Q: What does r²SCAN+rVV10 give for Mn₂Fe₃Pt₂Ni₃ [P4mm] (remark: not the ground state; doubtful: it includes the strain energy of another functional's geometry)?
A: The E_f is -0.24 eV/atom.